Calculated properties

At the DFT (PBEsol) level, Ag2MnSnS4 in I-4 shows an elastic-constant Debye temperature TD of 210.4 K and a hole eff. mass (directional harmonic avg.) of 0.444 m_0. At the PET-OMat-S+D3(BJ) (machine-learned potential) level, In2Al3AsSb4 in Cm shows an elastic-constant Debye temperature TD of 243.9 K. According to DFT (PBEsol), Ir4Zn3In3 in P2/m has an elastic-constant Debye temperature TD of 246.9 K. At the DFT (PBEsol) level, Ni3GeS4 in Pmm2 shows an elastic-constant Debye temperature TD of 296.6 K. According to AM05, Cs2AgCuTe2 in P-6m2 has an elastic-constant Debye temperature TD of 176.9 K. According to r2SCAN meta-GGA, Ni4TiSi3 in Cmm2 has an elastic-constant Debye temperature TD of 447.7 K. At the DFT (PBEsol) level, Y2Zn2Cu in C2/m (on the lattice of La2Zn2Cu) shows an elastic-constant Debye temperature TD of 225.8 K. According to DFT (PBEsol), InGaMgS4 in R3m has an elastic-constant Debye temperature TD of 245.8 K. At the DFT (PBEsol) level, SrScAgTe3 in Cmcm shows an elastic-constant Debye temperature TD of 199.1 K. According to HSE06 hybrid DFT, Li2Ga2SiS6 in Cc (on the lattice of Li2In2SiS6) has an elastic-constant Debye temperature TD of 322.0 K. At the DFT (PBEsol) level, ScPd2Ga in Cmcm shows an elastic-constant Debye temperature TD of 305.5 K. At the DFT (PBEsol) level, Au2CdSiSe3Te in Cm (at 0.5 GPa) shows an elastic-constant Debye temperature TD of 161.2 K. At the r2SCAN meta-GGA level, Rb2SiH5F in I4mm shows an elastic-constant Debye temperature TD of 259.1 K. According to r2SCAN meta-GGA, Ta2MoAl7Co in Cm has an elastic-constant Debye temperature TD of 468.4 K. At the DFT (PBEsol) level, Fr2AsOF5 in I4mm (remark: doubtful: the cell isn't fully relaxed) shows an elastic-constant Debye temperature TD of 123.9 K. According to MACE-MPA-0 (machine-learned potential), Ru4CoAl3 in P4/mmm (remark: not the ground state) has an elastic-constant Debye temperature TD of 519.9 K. According to r2SCAN meta-GGA, Zr3Bi2Sb in Cmcm has an elastic-constant Debye temperature TD of 282.5 K. According to DFT (PBEsol), Ti2SiN in R-3m has an elastic-constant Debye temperature TD of 485.9 K. At the HSE06 hybrid DFT level, Y2Ni3 in Cmce shows an elastic-constant Debye temperature TD of 258.1 K. At the HSE06 hybrid DFT level, K4ThSe4 in C2/m shows an elastic-constant Debye temperature TD of 166.1 K. At the SOGGA level, PbAgTeF in P4/nmm shows an elastic-constant Debye temperature TD of 191.9 K. At the rigid-ion Morse (force field) level, Mg3NiO4 in Cmmm shows an elastic-constant Debye temperature TD of 770.6 K. At the HSE06 hybrid DFT level, CsIrS2 in R3m shows an elastic-constant Debye temperature TD of 285.9 K. At the MACE-MPA-0+D3(BJ) (machine-learned potential) level, perovskite MgGeO3 in Pnma shows an elastic-constant Debye temperature TD of 753.8 K.